{"formula": "Sn2Ge2RuP4", "sg": "P1", "xc": "PBEsol", "volume [Å³ per atom]": 19.7}
{"formula": "Sc4In2O", "sg": "I4/mmm", "xc": "r2SCAN", "volume [Å³ per atom]": 20.5}
{"formula": "cubic Ag1 Bi1 Sr2", "sg": "Fm-3m, No. 225", "xc": "r2SCAN", "volume [Å³ per atom]": 32.4}
{"formula": "orthorhombic Al1 Ga1 K4 Li2 P4", "sg": "I222, No. 23", "xc": "PET-OMAD-S (machine-learned potential)", "volume [Å³ per atom]": 22.6}